Calculated properties

Within PBEsol on HSE06 geometries, an As dangling bond (backed by one As, one Ga and one In) with S in place of the As (charge -2; 1.0 Å into the In0.5Ga0.5As from the interface; nearest its centre are S at 0.0 Å, Ga at 2.3 Å and In at 2.5 Å) in a stack of Al₂O₃ on the As-terminated In₀.₅Ga₀.₅As(001) surface (remark: atoms' shifts narrowly missed their lab check; one small model of the interface; the alloy is an ordered stand-in; includes a wider rearrangement of the stack) is found to have a defect-induced initial-state ΔE_B(Ga 2p) for one atom at a distance of 2.3 Å from the defect center of -0.60 eV, a defect-induced initial-state ΔE_B(In 3d) for one atom at a distance of 2.5 Å from the defect center of -0.42 eV, a defect-induced initial-state ΔE_B(O 1s) for one atom at a distance of 3.3 Å from the defect center of -0.56 eV, a defect-induced initial-state ΔE_B(Al 2p) for one atom at a distance of 3.5 Å from the defect center of -0.36 eV, a defect-induced initial-state ΔE_B(O 1s) for one atom at a distance of 3.7 Å from the defect center of -0.47 eV and a defect-induced initial-state ΔE_B(As 3d) for one atom at a distance of 3.8 Å from the defect center of -0.45 eV.